Calculations on the band of the O-H stretch of hydrogen-bonded OH bonded to Si (the lower in wavenumber of 2 such; one mode per cell) at the reacting site before the step O-H* + O-MoCl4* → (O)2MoCl3* + HCl (earlier: MoCl5 binds at O-H and loses Cl as HCl) on a-SiO2 (4.1 OH/nm²) (slab model with a cell area of 1.5 nm²) with PBEsol (remark: one small patch, and a learned potential made the glass) yield a ⟨d⟩ of the stretching bonds of 0.991 Å.